DFT results

Task: estimate the r2SCAN+rVV10 result for AlGa2Mg6LiTe9 in P2/c, monoclinic.
Answer: computed Kane energy of the transition across the least direct gap 0.55 eV

Q: What does r²SCAN give for lutetium bismuth oxide (LuBi3O6) in Ia-3, cubic?
A: The computed Kane energy of the transition across the least direct gap is 0.53 eV.

Task: estimate the r2SCAN+rVV10 result for tetragonal TiBaO3.
Answer: computed Kane energy of the transition across the least direct gap 1.68 eV

Q: What does r²SCAN give for K3As4OBr2Cl4F7 in P1 (gap: HSE06, wavelength: 589, thickness: 500)?
A: The computed Kane energy of the transition across the least direct gap is 0.38 eV.